DFT results

amorphous indium-zinc oxide (1:2 In:Zn), O atom (bonded to 1 In and 4 Zn; to 1 In and 3 Zn without the defect; 3.79 Å from the defect) at an O vacancy holding one H (charge +1; as H on metal; the missing O was bonded to 3 In and 2 Zn; nearest metals Zn at 1.9 Å, In at 2.1 Å, In at 2.5 Å, In at 2.7 Å and Zn at 2.7 Å); HSE06 on r2SCAN geometries (remark: such values missed their lab check; a learned potential made the glass); ¹⁷O QCC (C_Q) 2.05 MHz
ScN (Fm3̄m), fully relaxed (110)[11̄0] shear deformation; PBEsol (remark: not checked against measurements; in r2SCAN an instability sets in before the peak); engineering shear strain at peak shear stress 28 %
amorphous In-Ga-Zn oxide (In:Ga:Zn = 2:3:1), Ga atom (bonded to 4 O at 1.81 to 1.88 Å), defect-free, quenched sample 6; r2SCAN with semicore states (remark: such values missed their lab check; a learned potential made the glass); C_Q(⁷¹Ga) 11.2 MHz
reaction H₂* → 2 H* on Mo(110) precovered with 2.3 PhEt per nm², 1.75 nm² cell, PhEt: ethylbenzene; harmonic transition-state theory on optB88-vdW//rev-vdW-DF2 (remark: the same calculation in rev-vdW-DF2 missed its lab check on clean surfaces' barriers; any barrier to entering the layer is left out); log10 of the probability of reaction per impinging gas molecule at 300 °C, provided the layer does not block it 0.0
diffusion of the pair of substitutional B and a vacancy on Si sites along the coincidence interface of tetragonal MoSi2(110) with Ti-terminated TiN(111), domain-matched at 4:9 surface unit cells, 0.1° twist, TiN carrying strains of 0.9% and 0.6%; PBEsol (remark: the same calculation in r2SCAN missed its lab check; an idealized interface); Em along [1̄11] 2.35 eV; migration energy barrier for the in-plane direction perpendicular to [1̄11] 2.35 eV; migration barrier along the easiest direction, referenced to bulk 1.73 eV; migration barrier in the easiest direction minus the bulk's, plus the segregation energy 0.18 eV
reaction Rh(CH2CHCHCH2)(Cp)* → Rh(CH2CHCCH2)(Cp)* + H* on Rh(211) precovered with 7.3 CO per nm², supercell area of 1.78 nm²; RPBE//rev-vdW-DF2; reaction barrier measured from the adsorbed reactant 0.75 eV; apparent activation barrier, referenced to the gas-phase reactant 0.77 eV
monoclinic As₂Se₃, lithium dopant on an arsenic site, site 4e (3 × Se, mean bond length 2.42 Å); r2SCAN+rVV10 with HSE06 band edges (remark: such peaks were too low in GaN); emission maximum assuming radiative electron capture by a center of charge -1 0.69 eV
low-density amorphous InGaZnO₄ (5.24 g/cm³), O atom (neighbours Zn at 1.92 Å (which has 4 O), Zn at 1.97 Å (4 O), Zn at 2.13 Å (4 O), In at 2.17 Å (6 O)), undefected host, quenched structure no. 5, broadening width 1 eV, energies corrected to reproduce the experimental peak in ZnO; r2SCAN with half a core hole (remark: such values missed their lab check; a learned potential made the glass); onset energy of the oxygen K-edge NEXAFS spectrum at the 0.25 Mb level 531.97 eV; absorption-weighted mean photon energy ⟨E⟩ at the O K edge from 528 to 548 eV 538.67 eV; E_peak (O K-edge XAS, peak 1 of 3) 534.9 eV; energy of the 2nd of 3 peaks in the O K-edge XANES 536.5 eV; E_peak (O K-edge absorption, peak 3 of 3) 540.4 eV
wurtzite AlN, zinc-vacancy pair (Zn_Al–V_Al), total magnetization (μB): 3 for q = -1, 2 for q = -2; DD-r2SCAN (remark: the spin is unsure; the pair isn't bound at some charges; such values missed their lab check); ΔE_rel at q = -1, initial geometry q = -2 0.70 eV; Huang-Rhys parameter for charge state -1, from the relaxed geometry of charge state -2 10; effective phonon energy at charge -1, -1/-2 configuration coordinate 58 meV; ΔE_rel at q = -2, initial geometry q = -1 0.76 eV; Huang-Rhys parameter for charge state -2, from the relaxed geometry of charge state -1 11; effective phonon energy at charge -2, -1/-2 configuration coordinate 61 meV
rearranged form of fluorinated α-Al2O3(1-102), with terminal F and bridging F, after replacing 1.6 O per nm² by 2 F each, removal of one surface atom as AlF3(g), 1.22 nm² supercell; r2SCAN+rVV10 (remark: not checked against measurements; a rebuilt layer, which a real surface needn't reach; an upper bound); lowest removal energy found among the sites, with any ligands supplied by the surface 3.26 eV
a-SiO₂ (4.1 OH/nm²), band of the N-C stretch of CH3 bonded to N (mixed with the C-C stretch of CH3 bonded to C; one mode per cell) at the reacting site after the step (O)2Hf(NEtMe)2* + H2O → (O)2Hf(NEtMe)(OH)* + HNEtMe (earlier: Hf(NEtMe)4 binds at O-H and loses NEtMe as HNEtMe, then the grafted group loses NEtMe as HNEtMe to another O-H), 1.5 nm² surface cell; r2SCAN+rVV10 (remark: not checked against measurements; one small patch, and a learned potential made the glass; the product may have lower forms); infrared band strength per cell for out-of-plane polarisation 0.9 km/mol
ordered AlSb₀.₁₂₅As₀.₈₇₅ (F4̄3m), iodine dopant on an antimony site, chemically ordered alloy; HSE06; nearest-neighbour I–Al distance, charge state +2 2.81 Å; displacement of I from the lattice site in charge state +2 0.02 Å; nearest-neighbour I–Al distance, charge state 0 2.76 Å; displacement of I from the lattice site in charge state 0 0.05 Å
wurtzite ZnO, nitrogen-sulfur pair (N_O–S_O), q = -1, point group C1; HSE06 at r2SCAN's lattice; mean separation of the defect's nitrogen atom from 4 neighbouring zinc atoms 1.903 Å
dangling bond on a silicon atom with two Si and one O nearest neighbors, in the vicinity of the HfO₂/Si(001) interface, 0.4 Å into the Si from interface 1, the upper (001) face of Si against HfO2, total charge 0, reaction: Si-F + H2O → Si-OH + HF; r2SCAN (remark: one path at one site in one model; an end point may not be fully relaxed; more than one step, with one saddle converged; only H's modes are counted; not checked against measurements); ZPE correction to the forward barrier (H) -0.075 eV; ZPE correction to the forward barrier (D) -0.053 eV; ΔE_ZPE,rev (H) -0.028 eV; zero-point energy correction to the reverse barrier for deuterium -0.020 eV; ZPE correction to the reaction energy (H) -0.047 eV; reaction ZPE change, products minus reactants, with D -0.033 eV
ZrO₂ in the centrosymmetric, antipolar orthorhombic Pbca structure, epitaxial constraint: polar phase (011), biaxial strain -3%, orientation chosen by lowest energy for this phase; HSE06 on r2SCAN+rVV10 geometries (remark: not checked against measurements); theoretical VBM–CBM gap 5.49 eV
Al2O3 on Al0.25Ga0.75N(0001), O atom (bonded to 4 Al at 1.89 to 2.03 Å; 2.3 Å from the defect's centre; 3.1 Å into the amorphous Al2O3 from the interface at the N face (000-1) of Al0.25Ga0.75N) at an O vacancy (charge +2; 1.7 Å into the amorphous Al2O3 from the interface at the N face (000-1) of Al0.25Ga0.75N) in a stack; HSE06 ΔSCF (remark: atoms' shifts narrowly missed their lab check; one small model of the interface; the glass has partly ordered; includes a wider rearrangement of the stack); ΔEB(O 1s) referenced to the average line position inside the a-Al₂O₃ layer without the defect 2.47 eV
m-HfO₂, nitrogen-lithium pair (N_O–Liᵢ), charge -1, spin 1/2, on the O site with 4 Hf at a mean 2.20 Å, about C1 symmetry, nucleus: Hf with 6 O at 2.07 to 2.30 Å, 1 N at 2.16 Å and 1 Li at 2.68 Å, 3.34 Å from the atom with the most spin; HSE06 (remark: hardly checked against measurements for such a metal; this charge is never the stable one; the orbital term is left out, and may be large; the isotropic part lacks core polarization); A_iso(¹⁷⁷Hf) -10.0 MHz; dipolar ¹⁷⁷Hf hyperfine coupling constant T (A∥ = a_iso + 2T) 4.76 MHz
a single Cr adatom on Si(111), with one F on each top Si atom; rev-vdW-DF2 (remark: the same calculation in r2SCAN+rVV10 missed its lab check on metal adatoms; an idealized termination); adsorption energy referenced to the isolated gas-phase atom (negative if bound) -1.268 eV
pristine Al(111), band of the rock of CH3 bonded to N (mixed with the motion of the slab's own bonds; Al-N stretch of N bonded to Al and two C; the 4th highest in wavenumber of 4 such; one mode per cell) at the reacting site after the step SiMe3(NMe2) → SiMe3* + NMe2*, 1.1 nm² surface cell; r2SCAN+rVV10 (remark: such values missed their lab check in r2SCAN+rVV10; the product may have lower forms); vibrational frequency in the harmonic approximation 382 cm^-1; harmonic wavenumber after deuteration (H → D) 329 cm^-1
Nb in place of one Si atom 1.4 Å below the Si-terminated MnP-type RhSi(011) surface, axes b < a < c; r2SCAN+rVV10 on rescaled rev-vdW-DF2 geometries (remark: the same calculation in rev-vdW-DF2 missed its lab check on pure metals; a whole plane shifted sideways, so it may depend on the slab's size; reference state: a whole plane shifted sideways, so it may depend on the slab's size); energy of the impurity at this site relative to the same kind of site 4.2 Å deep (negative means more stable here) -0.13 eV
amorphous In-Zn oxide (In:Zn = 5:1), In atom (with a share of the trapped electrons; neighbours O at 2.11, 2.17, 2.24, 2.26 and 2.34 Å; nearest metal In at 2.91 Å; 2.42 Å from the defect) at an O vacancy holding one H (charge -1; as H on metal; the missing O was bonded to 4 In; nearest metals In at 2.0 Å, In at 2.2 Å, In at 2.3 Å, In at 2.4 Å and Zn at 3.3 Å); LAK on r2SCAN geometries (remark: such values missed their lab check, which had only other elements; a learned potential made the glass; it may ionize in a larger cell; metals trap two of the electrons, and in HSE06 such forms are almost never as stable as charge +1); nuclear quadrupole interaction constant C_Q(¹¹⁵In) 189 MHz; quadrupolar asymmetry 0.53
Zr–O bond cleavage in Zr(OH)₃-OZr(OH)₃ (a cluster model of ZrO₂) by F⁻ in aqueous solution, 2 additional explicit waters, etchant concentration 1 mol/L, via initial coordination of the entering group to the metal; ωB97M-V/SMD//B3LYP-D4 (remark: this method missed its lab check; includes the metal's uptake of water; the metal may hold too few waters; forms with a further bridge, which can be much lower, were left out); electronic energy change on forming the reactant complex from the isolated reactants -119.2 kJ/mol; electronic energy of TS1 (Zr–F bond formation) relative to the isolated reactants -95.6 kJ/mol; electronic energy of the first intermediate (bond intact, new non-water ligand on the metal) relative to the separated reactants -164.3 kJ/mol; TS2 electronic energy (H transfer, vs. free reactants) -107.9 kJ/mol; Eel(INT2) − Eel(separated reactants) with the bond intact and a new non-H2O ligand on the metal -162.7 kJ/mol; relative electronic energy of TS3 (Zr-O scission, separated reactants set to zero) -115.8 kJ/mol
amorphous gallium-zinc oxide (2:1 Ga:Zn), Ga atom (bonded to 4 O; 3.10 Å from the defect) at interstitial H (charge -1; as H on metal; nearest metals Ga at 1.6 Å, Ga at 2.0 Å, Ga at 2.5 Å, Ga at 3.1 Å and Zn at 3.4 Å); r2SCAN (remark: not checked against measurements; a learned potential made the glass; usually not the lowest form at this charge; without the cell's charged background, about 0.2 eV higher per unit of positive charge; with the core hole its sign may differ); Ga 1s BE shift (initial state only) vs. mean Ga BE of the defect-free film 0.07 eV; initial-state ΔBE(Ga 1s) vs. the same atom without the defect -0.01 eV
amorphous gallium-zinc oxide (1:5 Ga:Zn), O atom (bonded to 1 Ga and 2 Zn; 3.20 Å from the defect) at interstitial H (charge -1; as a hydroxyl; nearest metals Zn at 2.3 Å, Zn at 2.5 Å, Zn at 2.8 Å, Zn at 3.0 Å and Zn at 3.4 Å); HSE06 on r2SCAN geometries (remark: such values missed their lab check; a learned potential made the glass; metals trap two of the electrons, and in HSE06 such forms are almost never as stable as charge +1; includes a lasting rearrangement of the glass); ¹⁷O QCC (C_Q) 4.76 MHz
H interstitial in a TiN(001)/amorphous Al₂O₃/TiN(001) stack containing 5.2 additional O per nm², embedded 3.2 Å in the electrode at interface 1, 8.6×10¹³ cm⁻²; PBEsol (remark: one site in one model; not checked against measurements); defect formation energy at the electrode Fermi level, referenced to H₂ molecules 2.08 eV
initially clean Nb(110) after adsorption of 1.1 N atoms per nm², removal of one surface atom as Nb(g), 0.92 nm² supercell; RPBE//r2SCAN+rVV10 (remark: not checked against measurements; an upper bound); lowest removal energy found among the sites, with any ligands supplied by the surface 7.93 eV
clean TiN(100) surface, ordered monolayer of the carboxylic acid C12H24O3 (R-COOH → RCOO* + ½ H2, R = 11-hydroxyundecyl), 3.2 molecules per square nanometre, with 2 in the computational cell; rev-vdW-DF2 (remark: this kind of calculation missed its lab check); monolayer thickness (top atom of the uncoated surface to top atom of the molecules, excluding H) 11.2 Å
rhombohedral LaAlO3 (R-3c), Co on Al's site, net spin 2 μB at charge 0 and 3 μB at charge -1, in a metastable form at charge 0; HISS (remark: a lower electronic state was found; this method missed its lab check); (0/-1) CTL above the VBM 2.40 eV; (0/-1) CTL below the CBM 3.76 eV
bare rutile TiO2(110), ordered monolayer of the thiol C11H25NS (R-SH → RS* + H*, R = 11-aminoundecyl, H* on a surface anion); rev-vdW-DF2 (remark: this kind of calculation missed its lab check; sensitive to the slab's thickness; at one density or more, not every molecule is bonded to the surface; at one density or more, protons moved, so the layer isn't quite the equation's product); grafting density giving the lowest per-molecule energy (of 2.61, 3.49 and 5.23) 2.61 molecules/nm²
Pb-doped 4H-SiC (P6₃mc, 3.0×10²¹ cm⁻³, 6.25% of C sites substituted), r2SCAN cell dimensions of the dopant-free crystal, periodic neutral dopants, h site 4-fold coordinated by Si, local point group 3m, spin-orbit effects excluded; TASK on r2SCAN geometries (remark: not checked against measurements; the structure may be peculiar to so small a cell; another form is close in energy, and other methods may prefer it; the doped cell is a semimetal); theoretical mean energy of the second-lowest Pb p level in the gap (above the valence band edge) 2.85 eV; theoretical bottom of the second-lowest Pb p level in the gap (above the valence band edge) 2.63 eV; theoretical top of the second-lowest Pb p level in the gap (above the valence band edge) 3.09 eV; filling of the second-lowest Pb p level in the gap 14 %; share on Pb of the second-lowest Pb p level in the gap 38 %
tetragonal (P42/nmc) HfO2 with Gd on 12.5% of the cation sites and F on 6.25% of the anion sites, stress-free, one quasi-random Hf28Gd4O60F4 cell; HSE06 on r2SCAN+rVV10 geometries (remark: not checked against measurements; the tetragonal cell is distorted, and is tetragonal only on average; 4f levels left out); theoretical VBM–CBM gap (counting any defect levels) 6.17 eV
β-Si₃N₄ (P6₃/m), carbon-vacancy pair (C_Si–V_N), N site in a shell of 3 Si, mean radius 1.73 Å, charge states 0 and -1 with net moments of 1 μB and 0 μB respectively, the -1 state being metastable; DD-r2SCAN (remark: such barriers missed their lab check, and real ones can be far lower); Marcus barrier for hole capture in charge state -1 1.91 eV